First-principles data

| Compound | Space group | System | Functional | Remark | Result |
|---|---|---|---|---|---|
| CuGa₅O₈ | F-43m | S-for-O substitution (S_O) (next to 4 Ga), on 1 of 16 sublattice sites | r2SCAN+D4 | - | average DOS within approximately ±0.4 eV of the Fermi level 0.231 states/eV per atom; M_tot per cell 0.054 μB; maximum spin magnetic moment on a single atom 0.051 μB |
| TiPt₄S₄Se₆ | P3m1 | neutral Pt antisite on the Se site (Pt_Se) (site 3 of 6), 45 atoms per supercell | rev-vdW-DF2 | - | average DOS within approximately ±0.4 eV of the Fermi level 0.267 states/eV per atom |
| In₃AlN₃As | P3m1 | - | r2SCAN-L | - | average DOS within approximately ±0.4 eV of the Fermi level 0.068 states/eV per atom |
| TiTaSi₄ | F222 | - | DFT-PBEsol | - | average DOS within approximately ±0.4 eV of the Fermi level 0.278 states/eV per atom |
| Ca₃Au₄Zn₇ | P-1 | - | DFT-PBEsol | - | average DOS within approximately ±0.4 eV of the Fermi level 0.402 states/eV per atom |
| Zr₄Ti₂NbN₇ | R-3m | - | DFT-r2SCAN | - | average DOS within approximately ±0.4 eV of the Fermi level 0.382 states/eV per atom |
| Nb₂Ge | I4/mcm | Hf-for-Nb substitution (Hf_Nb), on 1 of 16 sublattice sites | DFT-r2SCAN | - | average DOS within approximately ±0.4 eV of the Fermi level 0.659 states/eV per atom |
| Ca₂Cu₄AlGe₃ | P-4m2 | neutral Al antisite on the Cu site (Al_Cu) (site 3 of 3), 30 atoms per supercell | DFT-r2SCAN | doubtful | average DOS within approximately ±0.4 eV of the Fermi level 0.325 states/eV per atom |